Simulation summary

Compound; Space group; Case; Functional; Mean density of states in a window of roughly ±0.2 eV centred on EF [states/eV per atom]
YNiP2; I-4m2; (100) surface, 7.5 Å film; LDA; 0.562